Task: estimate the r²SCAN+D3(BJ) result for Nb2VS6 in Cm.
Answer: mean interatomic distance between niobium and its 6 nearest neighbouring atoms 2.460 Å and mean interatomic distance between vanadium and its 6 nearest neighbouring atoms 2.410 Å

Q: What does r2SCAN give for NbV3N5 in Cm?
A: The mean interatomic distance between niobium and its 6 nearest neighbouring atoms is 2.089 Å and the mean interatomic distance between vanadium and its 6 nearest neighbouring atoms is 2.059 Å.